{"compound": "α-cristobalite SiO₂(101) slab bearing 4.9 single silanols (≡Si-OH) per square nanometer of surface", "system": "band of the bend of OH bonded to Si (mixed with the Si-O stretch of OH bonded to Si; motion of the slab's own bonds; 2 modes per cell) at the reacting site before the step O-H* + SiMe3Cl → O-SiMe2Cl* + CH4, lateral cell size 1.6 nm²", "method": "PBEsol", "remark": "not checked against measurements", "out-of-plane IR intensity per cell [km/mol]": 23}
{"compound": "H interstitial near the o-Hf₀.₅Zr₀.₅O₂(100)/a-SiO₂ interface", "system": "o-Hf₀.₅Zr₀.₅O₂, d = 2.3 Å from interface 1, coordinated by 1 O for q = +1 and by 1 Si for q = -1", "method": "HSE06", "remark": "one site in one model; its depth differs with its charge", "total spin moment in charge state +1 [μ_B]": 0.00, "shortest bond length of the H atom, to O, charge state +1 [angstrom]": 0.972, "IAO atomic charge of H for the defect in charge state +1 [e]": 0.39}
{"compound": "the transition state of the gas-phase protolysis WO(CH3O)2Cl2 + CH3OH → WO(CH3O)3Cl + HCl", "system": "singlet path", "method": "ωB97X-D3(BJ)", "length of the developing hydrogen–chlorine bond [angstrom]": 1.43, "Mayer bond index for the forming H-Cl bond": 0.68}
{"compound": "IrAl", "space_group": "Pm3̄m, no. 221", "system": "Sc diffusion via vacancies, occupying the Ir lattice site, associated with a missing Ir atom", "method": "optB86b-vdW on r2SCAN geometries", "remark": "not checked against measurements; may not be converged with the cell's size", "binding energy of the solute–vacancy pair (positive values mean binding) [eV]": 0.28}
{"compound": "wurtzite AlN", "space_group": "P63mc", "system": "Mg on Al's site next to interstitial H, net spin 1 μB at charge -1 and 0 μB at charge -2", "method": "r2SCAN", "remark": "one charge is never the lowest (negative U); the pair isn't bound at some charges; such energies were too low in their lab check", "vertical emission energy for radiative electron capture at charge state -1 [eV]": 1.08, "optical ionization energy (vertical) for electron detrapping from charge -2 [eV]": 3.63, "vertical PL energy, valence band hole captured by the defect at q = -2 [eV]": 1.27, "vertical absorption energy for exciting a valence band electron to the defect at charge -1 [eV]": 3.82}
{"compound": "CH₂CH(CH₂)NH* → CH₂CH(CH₂)N* + H* on the Al-terminated NiAl(100) surface", "method": "RPBE//rev-vdW-DF2", "reaction barrier measured from the adsorbed reactant [eV]": 1.76}
{"compound": "β-PbF2(111)", "system": "reaction Pb(C2H5)2* → Pb vacancy + Pb(C2H5)2(g) at a top Pb atom (originally bonded to 7 F), 1.35 nm² cell", "method": "ωB97M-V//r2SCAN+rVV10", "remark": "not checked against measurements; a state may be metastable; includes a rearrangement of the surface; may include a rearrangement of the surface; the vacancy's form may be peculiar to r2SCAN+rVV10", "etch product desorption energy [eV]": 1.24}
{"compound": "bixbyite indium sesquioxide", "system": "complex formed by Al substituting for In and N substituting for O, charge 0, C1 symmetry, local vibrational mode: the 3rd highest of 3, in a phonon gap", "method": "HSE06 at r2SCAN's lattice", "remark": "its lab check passed, but had no case like this", "ω_harm [1/cm]": 272}